* ZnNiSi2O6(010) surface in C2/c, no. 15: r2SCAN+U ionization potential 7.20 eV
* Mn12Ge5 in R32, no. 155: DFT (r2SCAN) formation energy -0.14 eV per atom
* Ag2InAlSe4 in I-4, no. 82: the study of doping limits (r2SCAN+rVV10, against HSE06's band edges) n-type doping limit below the conduction-band bottom 0.34 eV, p-type doping limit above the valence-band top 0.10 eV
* SrBi6V4O20 in P-1: r2SCAN+U formation energy -2.07 eV per atom
* BaV2O6 in Pnma, no. 62: hybrid DFT (HSE06) calculated least direct gap 4.41 eV
* Sc35FeSb18P18 in P3m1, no. 156: DFT-PBEsol largest atomic moment 1.74 μB, magnetisation 0.00 T, size of the spin polarisation at Fermi level 0.00 %, lead of parallel spins over the best other order -18 meV per magnetic atom
* Ta6C3N(20-25) surface in R3, no. 146: DFT (r2SCAN) surface energy 3.05 J/m²
* DyWB4 in Pbam: r2SCAN+rVV10 bulk modulus 236 GPa
* BaSrO2(100) surface in I4_1/amd, no. 141: DFT (r2SCAN) ionization potential 3.24 eV
* SrAg2BiSb(112) surface in P4/nmm, no. 129: RPBE (remark: relaxed again to a volume 8% larger than its try's) adsorption energy of H by RPBE 0.31 eV, adsorption energy of S by RPBE -0.40 eV, adsorption energy of H less that of S by RPBE 0.71 eV
* TiGaGe in Cmcm, no. 63: DFT (r2SCAN) bulk modulus 116 GPa
* AgAlP2Se6 in C2, no. 5: r2SCAN+rVV10 shear modulus 17 GPa, Young's modulus 43 GPa
* ZrAsS(101) surface in P4/nmm, no. 129: r2SCAN+rVV10 surface energy 0.86 J/m²
* Y11Al20WO48 in F222: DFT (r2SCAN) formation energy -3.47 eV per atom
* CeIrGa in Pnma, no. 62: DFT (r2SCAN) (remark: the magnetic order is undecided) largest atomic moment 0.23 μB, magnetisation 0.05 T, size of the spin polarisation at Fermi level 52 %, lead of parallel spins over the best other order 1 meV per magnetic atom
* SbS in Pbcn, no. 60: r2SCAN+D4 formation energy -0.25 eV per atom
* TiMoN2 in P-6m2, no. 187: DFT (r2SCAN) shear modulus 175 GPa, Young's modulus 445 GPa
* Sc3InS6 in R3, no. 146: HSE06 with spin-orbit coupling calculated band gap 2.37 eV
* Y2Cr2O7 pyrochlore: DFT (r2SCAN) elongation of the equilibrium shape 1.07, flatness of the equilibrium shape 1, share of the equilibrium shape on its main form of face 44 %, mean surface energy of the equilibrium shape 1.01 J/m², formation energy of a 5 nm particle -2.876 eV per atom, sphericity of the equilibrium shape 0.914
* W24Mo7Sn in Fm-3m, no. 225: DFT (r2SCAN) net magnetic moment 0.00 μB per atom
* In3AsP2 in Cc: G0W0 with spin-orbit coupling calculated band gap 0.99 eV
* NbZn2Ga in P4/mmm, no. 123: r2SCAN+rVV10 volume 14.8 Å³ per atom
* VSe2 in P6_3/mmc, no. 194, non-spin-polarized: r2SCAN+rVV10 volume 19.8 Å³ per atom
* Cd5OS4 in I-4, no. 82: r2SCAN+rVV10 volume 22.9 Å³ per atom